Calculated properties

the reaction N2H4* → NH2NH* + H* on Ru(10-15) precovered with 1.2 dmpd per nm², 1.69 nm² cell, dmpd: 2,4-dimethylpentadienyl
functional: harmonic transition-state theory on rev-vdW-DF2
remark: this method missed its lab check on clean surfaces' barriers
log10 kf(200 °C) in s⁻¹: 9.4
log10 kf(300 °C) in s⁻¹: 10.1
log10 kf(400 °C) in s⁻¹: 10.6
log10 of the reverse rate constant in s⁻¹ at 300 °C, per site at unit coverages: 3.5

reaction Ir(MeCp)(cod)* → Ir(cod)* + (MeCp)* on Ir(211) precovered with 1.1 (MeCp) per nm², 1.82 nm² cell, cod: 1,5-cyclooctadiene
functional: harmonic transition-state theory on r2SCAN+rVV10//rev-vdW-DF2
remark: the same calculation in rev-vdW-DF2 missed its lab check on clean surfaces' barriers; an adsorbate's ring lies on the surface, and has nearly left its metal; may be too fast, as any rise to the separated fragments isn't counted
log10 kf(200 °C) in s⁻¹: 12.5
log10 kf(300 °C) in s⁻¹: 12.6
log10 kf(400 °C) in s⁻¹: 12.6

the reaction MoO2(acac)2* → MoO(acac)2* + O* on Mo(321) precovered with 1.2 acac per nm², 1.67 nm² cell, acac: acetylacetonate
functional: harmonic transition-state theory on RPBE//rev-vdW-DF2
remark: the saddle has no imaginary mode on a rigid slab; may be too fast, as any rise to the separated fragments isn't counted
log10 kf(200 °C) in s⁻¹: 13.0
log10 kf(300 °C) in s⁻¹: 13.1
log10 kf(400 °C) in s⁻¹: 13.1
log10 γ (reaction probability per gas-phase collision with the surface, no blocking by the layer, 300 °C): 0.0

reaction Rh(acac)(cod)* → Rh(cod)* + acac* on Rh(111) precovered with 23.5 B per nm², 1.57 nm² cell, acac: acetylacetonate, cod: 1,5-cyclooctadiene
functional: harmonic transition-state theory on RPBE//rev-vdW-DF2
remark: the surface itself rearranges; an adsorbed state may be short-lived; the layer has a lower arrangement that the search missed; the barrier may be far too high, as the path may not begin at the reactant's lowest pose; the saddle has no imaginary mode on a rigid slab; the search may have missed a lower arrangement of the layer; DFT didn't follow the whole path; the saddle is mainly another motion than the bond's breaking; may be too fast, as any rise to the separated fragments isn't counted
log10 kf(200 °C) in s⁻¹: 8.9
log10 kf(300 °C) in s⁻¹: 9.6
log10 kf(400 °C) in s⁻¹: 10.1